Computed values

| Formula | Space group | System | Theory | Remark | Result | experiment |
|---|---|---|---|---|---|---|
| amorphous In-Zn-O with In:Zn = 5:1 | - | O atom (bonded to 1 In and 2 Zn; 3.45 Å from the defect) at an O vacancy holding one H (charge +1; as H on metal; the missing O was bonded to 1 In and 2 Zn; nearest metals In at 1.8 Å, Zn at 2.1 Å, Zn at 2.7 Å, In at 3.6 Å and In at 3.6 Å) | LAK on r2SCAN geometries | such values missed their lab check; a learned potential made the glass | C_Q (e²qQ/h) of ¹⁷O 4.96 MHz | - |
| aqueous-phase hydrolysis of the Si-O linkage by water in the Si(OSiH3)2(OH)-OSiH3 cluster representing SiO2 | - | 3 further explicit waters, in pure water, associative path | DLPNO-CCSD(T)/CBS//B3LYP-D4 plus ωB97M-V/SMD solvation | this method missed its lab check | Δ‡G at 25 °C (greatest increase from the reactants or any preceding local minimum) 94.1 kJ mol⁻¹; log10(k_Eyring/s⁻¹) per bond at 25 °C in pure water -3.7 | - |
| α-quartz silica | P3221 | K_i, net spin 1 μB at charge 0 and 0 μB at charge -1, in a metastable form at charge -1 | DFT-HSE06 | one charge is never the lowest (negative U); such values missed their lab check | reorganization energy in charge state 0, from the optimized geometry of charge state -1 1.96 eV; Huang–Rhys factor in charge state 0, starting from the geometry of charge state -1 44; effective vibrational energy ħΩ of the charge 0 state along the 0/-1 configuration coordinate 40 meV; reorganization energy in charge state -1, from the optimized geometry of charge state 0 1.45 eV; Huang–Rhys factor in charge state -1, starting from the geometry of charge state 0 35; effective vibrational energy ħΩ of the charge -1 state along the 0/-1 configuration coordinate 35 meV | - |
| clean Si(001)-2×1 | - | reaction Si3H8(g) → Si3H7* + H* (dissociative adsorption) at neighbouring atoms of two dimers in one row (bare Si and bare Si), 2.36 nm² cell | transition-state theory on rev-vdW-DF2//r2SCAN+rVV10 | r2SCAN+rVV10 missed its lab check on barriers | log₁₀ of the rate of crossing the barrier from the gas, per free site, in s⁻¹, at p = 1 Torr and T = 400 °C 3.7; log₁₀ of the rate of crossing the barrier from the gas, per free site, in s⁻¹, at p = 1 Torr and T = 600 °C 3.0; log₁₀ of the rate of crossing the barrier from the gas, per free site, in s⁻¹, at p = 1 Torr and T = 800 °C 2.6; log₁₀ of the rate of crossing the barrier from the gas, per free site, in s⁻¹, at p = 1 Torr and T = 1000 °C 2.3; log10 of the rate constant in s⁻¹ from the adsorbed state at 400 °C 10.2; log10 of the rate constant in s⁻¹ from the adsorbed state at 600 °C 10.6 | - |
| β-Si3N4(0001) with 6.0 NH2 and 6.0 NH per nm² | - | band of the bend of CH bonded to two C and Hf (mixed with the C-C stretch of CH bonded to two C and Hf; the 2nd highest in wavenumber of 5 such; 2 modes per cell) at the reacting site after the step N-H* + HfCp(NMe2)3 → N-Hf(C5H5)(NMe2)2* + HNMe2, 1.5 nm² cell | rev-vdW-DF2 | not checked against measurements; the product may have lower forms | out-of-plane IR intensity per cell 0.1 km/mol | - |
| m-phase HfO2(010) film between TiN(001) contacts with 3.7 added oxygen atoms per square nanometer | - | O vacancy (2.0 Å into the monoclinic HfO2(010) from the electrode's outer plane; nearest its centre are O at 0.1 Å, Hf at 1.9 Å and Ti at 2.0 Å) in a stack | PBEsol on r2SCAN geometries | atoms' shifts narrowly missed their lab check; one small model of the interface; includes a wider rearrangement of the stack; atoms move off their sites; the defect has rebonded away from its first site | initial-state shift in the 1s binding energy of one oxygen atom caused by the defect centered 2.7 Å away 0.01 eV; initial-state shift in the 1s binding energy of one oxygen atom caused by the defect centered 2.8 Å away 0.24 eV; initial-state shift in the 1s binding energy of one nitrogen atom caused by the defect centered 2.9 Å away -0.05 eV; initial-state shift in the 1s binding energy of one oxygen atom caused by the defect centered 2.9 Å away 0.17 eV; initial-state shift in the 1s binding energy of one oxygen atom caused by the defect centered 3.0 Å away 0.12 eV; defect-induced N 1s XPS binding energy shift in the initial-state approximation for the one atom of the lower-valued of 2 types located 3.0 Å from the center of the defect -0.01 eV | - |
| bare amorphous InGaZnO4 | - | Ti atom (bonded to 4 Cl, and to 2 O of the surface) of intact adsorbed TiCl4, coverage 0.86 per nm² | r2SCAN on r2SCAN+rVV10 geometries | one small patch, and a learned potential made the glass; less sure, as electrons probably drifted into a level that the hole pulls down | Q_Bader of Ti (final state, incl. core-hole charge) 1.87 e; adsorbate's uptake of Bader electrons in response to core ionisation (overstates the charge transfer) 0.60 | - |
| amorphous indium gallium zinc oxide with an atomic ratio of In:Ga:Zn = 2:2:1 | - | H atom (neighbours Zn at 2.03 Å (which has 4 O), Zn at 2.06 Å (4 O); nearest O at 2.22 and 2.51 Å) with the most spin in its sphere at interstitial H (charge 0; as H on metal; nearest metals Zn at 2.0 Å, Zn at 2.1 Å, Ga at 2.8 Å, Zn at 2.9 Å and Ga at 3.0 Å) | HSE06 on r2SCAN geometries | a learned potential made the glass; this form is never the stable one in HSE06 | ¹H a_iso 1197 MHz; weakest principal hyperfine coupling to the hydrogen-1 nucleus 1194 MHz; principal value of A(¹H) with the second-largest magnitude 1197 MHz; A_max(¹H) (hyperfine principal value of largest magnitude) 1199 MHz | - |
| isolated neutral S–Cl atom pair | - | lowest electronic state found, relative to the separate atoms | scalar-relativistic LDA | not checked against measurements | potential energy of interaction with the atoms 1 Å apart 72.20 eV; potential energy of interaction with the atoms 1.1 Å apart 43.54 eV; potential energy of interaction with the atoms 1.2 Å apart 24.94 eV; potential energy of interaction with the atoms 1.3 Å apart 13.16 eV; potential energy of interaction with the atoms 1.4 Å apart 5.809 eV; potential energy of interaction with the atoms 1.5 Å apart 1.305 eV | - |
| clean CoSi2(111) with the surface stacking sequence Si/Co/Si | - | S atom (in SH; bonded to H, and to Si and Co of the surface) of reacted H2S (split into SH (on Co and Si) and H (on Co)), coverage 0.91 per nm² | PBEsol ΔSCF on r2SCAN+rVV10 geometries | its lab check passed, but had no case like this; other products may be lower | S 2p3/2 binding energy (referenced to the Fermi level, calibrated to one measured line) 162.63 eV | - |
| a vacancy of Se beside a vacancy of Se in the same plane in free-standing monolayer 1T-HfSe2 | - | - | DFT-HSE06 | a shallow level, mostly set by the cell's size; depends on the cell's size; such values missed their lab check | E(0/+1) - E_VBM 1.14 eV; E_CBM - E(0/+1) 0.22 eV; (+1/0) transition level referenced to vacuum -5.00 eV | - |
| Rh(CH3C(O)CHC(CH2)O)(acac)2 adsorbed on Rh(111) precovered with 23.5 B per nm² | - | 1.57 nm² cell, acac: acetylacetonate | RPBE//rev-vdW-DF2 | the same calculation in rev-vdW-DF2 missed its lab check on clean surfaces; the surface itself rearranges; the layer rearranges into a higher form than its reference, and a lower one may exist; the layer has a lower arrangement that the search missed; the search may have missed a lower arrangement of the layer | formation energy taking Rh(s), CH4(g), H2O(g) and H2(g) as the reference states 19.12 eV; adsorption energy relative to that on the clean surface (positive = destabilized) -2.69 eV | - |
| the reaction Ru(C6H6)(chd)* → Ru(cyclo[CH2CHCHCHCHCH])(C6H6)* + H* on Ru(0001) precovered with 7.5 H per nm² | - | 1.59 nm² cell, chd: 1,3-cyclohexadiene | rev-vdW-DF2 | this method missed its lab check on clean surfaces' barriers; any barrier to entering the layer is left out | apparent activation barrier, referenced to the gas-phase reactant -0.37 eV | - |
| alpha-alumina | R-3c | V_O–Ge_Al center, charge -1, atom: Al with 5 O at 1.86 to 2.01 Å, 1.8 Å from the defect | r2SCAN ΔSCF | such values missed their lab check, which had only other elements | EB(Al 2p) − EB(Al 2p, perfect crystal) -1.40 eV; Al 2p BE shift due to initial-state effects, relative to the perfect lattice -0.50 eV; final-state contribution to the Al 2p core-level shift relative to the perfect crystal -0.90 eV | - |
| H-covered GaN(000-1) | - | reaction GaH(g) + H* → GaH2* (insertion in a surface bond) at a surface N atom, H on three top atoms in four, 1.05 nm² cell | r2SCAN+rVV10 | - | d_Ga-N (new bond, final state) 2.06 Å; d_Ga-H (new bond, final state) 1.56 Å | - |
| the aqueous reaction H2O + GeH4 → H2 + GeH3(OH) | - | undissociated molecules at 1 mol/L in pure water, no explicit solvent | ωB97M-V/C-PCM//B3LYP-D4 | checked against only a few measurements | reaction Gibbs energy ΔrG at 25 °C -0.6 kJ mol⁻¹ | - |
| β-lithium aluminide | - | - | RPBE | - | lattice parameter a 6.414 Å | a = 6.36 Å (B32 (NaTl type)) |
| RuCp2 adsorbed on bare bixbyite Y2O3(111) | - | coverage 0.52 per nm², intact | r2SCAN+rVV10 | - | surface deformation energy 0.07 eV; E_def(adsorbate) 0.02 eV; E_int between the deformed adsorbate and surface -1.28 eV; nonlocal dispersion contribution to the adsorption energy -0.45 eV | - |
| cyclo[CH(SiCl)CHCHCHCH] adsorbed on Si-terminated C49-TiSi2(021) (axes a < c < b) | - | - | optB88-vdW//rev-vdW-DF2 | the same calculation in rev-vdW-DF2 missed its lab check | formation energy ΔEf with respect to gaseous HCl, SiH4, CH4 and H2 3.82 eV | - |
| an isolated pair of neutral Ag and La atoms | - | lowest electronic state found, positive if the La end is positive | scalar-relativistic r2SCAN | - | dipole moment at a separation of 0.8 Å -1.59 D; dipole moment at a separation of 0.9 Å -0.11 D; dipole moment at a separation of 1 Å 1.83 D; dipole moment at a separation of 1.1 Å 4.06 D; dipole moment at a separation of 1.2 Å 5.51 D; dipole moment at a separation of 1.3 Å 6.45 D | - |
| isolated neutral P–Xe atom pair | - | lowest electronic state found, relative to the separate atoms | scalar-relativistic r2SCAN | not checked against measurements | potential energy of interaction with the atoms 0.6 Å apart 887.4 eV; potential energy of interaction with the atoms 0.7 Å apart 539.8 eV; potential energy of interaction with the atoms 0.8 Å apart 340.9 eV; potential energy of interaction with the atoms 0.9 Å apart 226.8 eV; potential energy of interaction with the atoms 1 Å apart 157.0 eV; potential energy of interaction with the atoms 1.1 Å apart 110.0 eV | - |
| gas-phase dissociation SiF3(NEtMe)⁺ → SiF3⁺ + NEtMe | - | - | ωB97M-V//ωB97X-D3(BJ) | not checked against measurements | E_diss at 0 K 4.76 eV | - |
| volume diffusion of oxygen in molybdenum | - | - | DFT-r2SCAN | this method missed its lab check; the saddle lies below the minimum in this method, so it's no true barrier | migration barrier of the interstitial O -0.02 eV | - |
| Cu_Pd substitutional impurity in unsupported 2D penta-PdSe2 | - | - | DFT-HSE06 | such values missed their lab check | E(0/+1) - E_VBM 0.21 eV; E_CBM - E(0/+1) 2.00 eV; (+1/0) transition level referenced to vacuum -5.76 eV; E(-1/0) - E_VBM 1.98 eV; E_CBM - E(-1/0) 0.23 eV; (0/-1) transition level referenced to vacuum -3.99 eV | - |
| oxygen vacancy near the Si4O5N2/Si(001) interface | - | 4.3 Å into the amorphous Si4O5N2 from interface 1, at a site bonded to 2 Si, Fermi level at the VBM of Si, against O2 molecules | DFT-r2SCAN | one site in one model; not checked against measurements | ΔHf (q = +2) 8.52 eV; ΔHf (q = +1) 8.05 eV; ΔHf (q = 0) 5.61 eV | - |
| the gas-phase dissociation FeH2(CO) → FeH2 + CO | - | - | r2SCAN-D4//ωB97X-D3(BJ) | not checked against measurements; a ground state's spin is unsure | bond dissociation energy at 0 K 0.92 eV | - |
| tetragonal-phase ZrO2 with space group P42/nmc | - | clamped to the polar phase's (101) plane at +1% biaxial strain, in its own lowest orientation | DFT (LDA) | the same calculation in r2SCAN+rVV10 missed its lab check | direction-averaged clamped-strain static permittivity 42.7; zero-frequency out-of-plane permittivity, strain-clamped, with the fourfold axis roughly 45° from the film normal 34.9; lowest principal static κ at fixed strain 19.7; intermediate principal static dielectric constant at constant strain 53.0; largest principal static εr at constant strain 55.5 | - |
| amorphous In-Ga-Zn oxide (In:Ga:Zn = 4:1:1) | - | O atom (bonded to 1 In, 2 Ga and 1 Zn at 1.90 to 2.17 Å), defect-free, quenched sample 4 | r2SCAN with semicore states | such values missed their lab check; a learned potential made the glass | C_Q (e²qQ/h) of ¹⁷O 3.13 MHz | - |
| vacancy-compensated Na-doped zinc-blende Zn0.67Mg0.33O (4.17% of cation sites substituted, 2.08% of O sites vacant) | - | stress-free, one quasi-random Zn30Mg16Na2O47 cell | DFT-r2SCAN | not checked against measurements | lattice parameter a 4.577 Å | - |
| wurtzite AlN | P63mc | Li on Al's site, in its lowest form at each charge | DFT-r2SCAN | not checked against measurements | E(-2/-1) - E_VBM 1.36 eV; rate of change with pressure of ET − EV for the (-1/-2) level 3 meV/GPa; ∂(E_CBM − ε(-1/-2))/∂P 39 meV/GPa | - |
| gas-phase dissociative electron attachment e⁻ + InH3(NMe3) → InH3⁻ + NMe3 | - | - | ωB97M-V//ωB97X-D3(BJ) | not checked against measurements | thermochemical threshold at 0 K 0.41 eV | - |
| pre-reaction complex of the gas-phase ligand exchange Pt(CH3)2(CO)2 + AlCl3 → Pt(CH3)Cl(CO)2 + Al(CH3)Cl2 | - | singlet | PBE0-D3(BJ)//ωB97X-D3(BJ) | not checked against measurements | enthalpy change from the free reactants at 298 K -71.3 kJ mol⁻¹ | - |